Computed values

| crystal | symmetry | theory | result | observed |
|---|---|---|---|---|
| Zr₂NiRhCu₂In₂ | P4̄m2 | r²SCAN | mean Bader charge (Zr) 1.54 e; mean Bader charge (Ni) -0.90 e; mean Bader charge (Rh) -1.30 e; mean Bader charge (Cu) -0.50 e; mean Bader charge (In) 0.07 e | - |
| TbPd₂Ga | Pnma | r²SCAN | colour CIELAB (L*) 77; colour CIELAB (a*) 3; colour CIELAB (b*) 2; colour CIELAB (C*) 3 | - |
| LiCl₃ | P2₁/m | r²SCAN+rVV10 | electron mass within layers 3.2 m_e; electron density of states mass 6.7 m_e; effective density of conduction states at 300 K 4.3e+20 per cm³; distance to the next conduction band 0.80 eV; hole mass 2.9 m_e; hole mass within layers 2.1 m_e | - |
| Rb₂Hg₃Sn₂S₈ | P2₁/c | r²SCAN+rVV10 | energy above hull 8 meV/atom; cohesive energy 3.01 eV/atom; density 4.78 g/cm³; formation energy with spin-orbit coupling -0.654 eV/atom | Rb2Hg3Sn2S8 (monoclinic): density 4.77 g/cm³ (calculated from X-ray cell) |
| Fe₅Rh₄Ir | P4/mmm | r²SCAN | site moments (Ir) 1.02 μB | - |
| ordered SrIn₁.₅Al₀.₅ | Cm | r²SCAN | reflectance (450 nm) 62 %; reflectance (550 nm) 63 %; reflectance (633 nm) 58 %; reflectance (650 nm) 57 % | - |
| Ti₄Sb₂N | I4/mmm | r²SCAN | mean Bader charge (Ti) 1.26 e; mean Bader charge (Sb) -1.55 e; mean Bader charge (N) -1.94 e | - |
| ordered Hg₀.₅Cd₀.₅F | R3̄m | r²SCAN+rVV10 | energy of formation -1.71 eV per atom | - |